We ran r²SCAN+rVV10 on the reaction Y-O + HF → Y-F + H-O of one molecule with one Y-O bond in Y2O3 (amorphous) (at one 2.32 Å bond picked for a low transition state, with the attacked Y bonded to 6 O, and the leaving O to 3 Y at angles of 96° and 131° to the bond, in the product) (remark: a learned potential made the glass; other bonds change too; the molecule falls apart with no barrier) and found that its internuclear distance r between the attacked yttrium and the leaving oxygen is 3.36 angstrom, its Y–F distance (attacked atom to the molecule's F) is 2.38 angstrom, its distance between the F of the molecule and the transferred H is 1.50 angstrom and its distance d(O–H) between the leaving and transferred atoms is 0.99 angstrom.